According to DFT-PBEsol, orthorhombic yttrium niobate [No. 65] (at 1.5 GPa) has a longest distance from O to its first shell of neighbours of 2.042 Å and a change in volume of -0.834 %.

According to DFT-PBE, rhombohedral Sb₂RuFeO₆ [No. 146] has a volume of 13.0 Å³/atom.

According to DFT-PBE, tetragonal ordered In₀.₁₂₅Ga₀.₇₅Al₀.₁₂₅N [No. 111] (+1.2% biaxial strain in the (001) plane) has a volume of 12.2 Å³/atom.

According to DFT-HSE06, V2GeO4F2 [Pnma] (+2% biaxial strain in the (100) plane) has a calculated band gap of 3.13 eV.

According to DFT-PBE, monoclinic ordered CdS₀.₅Se₀.₃₇₅Te₀.₁₂₅ [No. 6] (+1% uniaxial strain along [001]) has a longest distance from Cd to its first shell of neighbours of 2.840 Å and a mean transverse strain of -0.305 %.

At the PET-OMat-S (machine-learned potential) level, trigonal ordered In₀.₂₅Ga₀.₇₅Sb [No. 156] (+1.5% biaxial strain in the (0001) plane) shows a volume of 32.4 Å³/atom.

At the DFT-PBEsol level, tetragonal intermetallic NiAg₂Cu₄ [No. 107] (-3% biaxial strain in the (001) plane) (remark: doubtful) shows a mean in-plane stress, positive in tension of -1.726 GPa.

According to HSEsol, trigonal NiMgKO₆I [No. 149] (+1.2% biaxial strain in the (0001) plane) has a calculated band gap of 3.90 eV.

In the lab, unstrained CdTe (zinc blende, F-43m) shows a band gap of 1.5 eV. According to PBE0, zinc-blende CdTe [F-43m] (-3% biaxial strain in the (001) plane) has a calculated band gap of 2.03 eV.

At the SevenNet-0+D3(BJ) (machine-learned potential) level, orthorhombic ordered Ga₀.₂₅Al₀.₇₅P₀.₂₅Sb₀.₂₅As₀.₅ [No. 38] (+3.6% biaxial strain in the (001) plane) shows a volume of 23.9 Å³/atom.

At the DFT-PBEsol level, orthorhombic NaBTe₂ [No. 38] shows a density of states within about 0.4 eV of the Fermi level of 0.266 states/eV per atom.

According to HSE06@PBE, trigonal ordered Ga₀.₅Al₀.₅N [No. 156] (P3m1 order with 17% unlike pairs) has a calculated band gap of 3.93 eV.

At the GFN1-xTB (tight binding) level, rhombohedral Zr₃PtS₈ (zirconium platinum sulfide) [No. 166] (-2% biaxial strain in the (11-20) plane) shows a calculated band gap of 0.54 eV.

According to DFT-r2SCAN, trigonal ordered Ga₀.₆₂₅In₀.₃₇₅N [No. 156] has a formation energy of -0.37 eV/atom.

According to WC, trigonal ordered Hf₀.₅Zr₀.₅Mo₂N₃ [No. 156] has a density of states within about 0.4 eV of the Fermi level of 0.390 states/eV per atom.

At the rev-vdW-DF2 level, hexagonal WHfS₄ (tungsten hafnium sulfide) [No. 187] (+1.6% biaxial strain in the (0001) plane) shows a volume of 20.3 Å³/atom.

At the DFT-PBEsol level, CdIn2GeO6 [P-6m2] shows a volume of 13.1 Å³/atom.

At the DFT-PBE level, trigonal In₂Ga₃AlN₆ (indium gallium aluminum nitride) [No. 156] (+1.6% biaxial strain in the (11-20) plane, other dimensions held) shows a hole mass (harmonic mean over directions) of 0.292 m_e, an energy relative to the unstrained cell of 7.161 meV/atom and a mean in-plane stress, positive in tension of 5.532 GPa.

At the RPBE level, trigonal intermetallic AuCuSn₂ [No. 164] (-3.6% uniaxial strain along [0001], other dimensions held) shows a density of states within about 0.2 eV of the Fermi level of 0.302 states/eV per atom and a mean Fermi velocity of 11.76 10⁵ m/s.

According to PET-OMat-S (machine-learned potential), hexagonal ordered Na₀.₅Li₀.₅S [No. 194] (remark: without LO-TO splitting) has a highest zone-center phonon of 405 cm-1.

At the PBE+D3(BJ) level, orthorhombic NbW₂MoSe₈ (niobium tungsten molybdenum selenide) [No. 25] (-1.2% uniaxial strain along [001]) shows a longest distance from W to its first shell of neighbours of 2.544 Å and a mean transverse strain of 0.230 %.

At the PET-OMat-S (machine-learned potential) level, rhombohedral CdSnTe₃ (cadmium tin telluride) [No. 160] (+1.5% uniaxial strain along [1-100]) shows an energy relative to the unstrained cell of 0.785 meV/atom and a uniaxial stress, positive in tension of 0.534 GPa.

When unstrained Sc2Se3 (Fddd) is measured, the band gap is 2.13 eV. According to PBE0, Sc2Se3 [Pnma] (+1% biaxial strain in the (100) plane) has a calculated band gap of 1.76 eV.

According to DFT-PBE, orthorhombic intermetallic Ag₅InSn₂ [No. 25] has a lattice constant a of 4.873 Å, a lattice constant b of 6.384 Å, a lattice constant c of 5.314 Å, a density of 8.955 g/cm³, a mean distance to the nearest neighbour of 2.992 Å and a shortest distance from In to its first shell of neighbours of 3.001 Å.